1. YMn6Si4Ge2 (space group P6/mmm): DFT (PBEsol) (remark: doubtful: it includes the strain energy of another functional's geometry) formation energy per atom -0.45 eV/atom
2. hexagonal ZrBeSi (space group P6₃/mmc), (112̄0)-oriented surface, 5.6 Å film: DFT (PBEsol) work function φ 4.41 eV
3. GeIn₂Te₄, substitutional chlorine on the tellurium site (Cl_Te) (6-fold site) in a sheet, 6.25% Cl: DFT (PBEsol) work function φ 4.91 eV
4. rutile MoO2 (space group P42/mnm), (001) surface, 4.7 Å film: DFT (PBEsol) work function φ 3.17 eV [observed: MoO2 (P21/c): work function 5.9 eV (photoemission spectroscopy)]